| Compound | Functional | Remark | Result |
|---|---|---|---|
| largely disordered Ta3Ba on an amorphous ZrO2 substrate, interfacial oxygen 7 nm⁻² | r2SCAN meta-GGA | a learned potential made the glass; this method failed its lab check | effective gate work function φ_m,eff 3.339 eV |
| monoclinic ZrTe3 (001)/tetragonal Cu2CdSnS4 (001) stack | r2SCAN+rVV10 | this method failed a lab check: work of separation | work of separation 0.39 J/m² |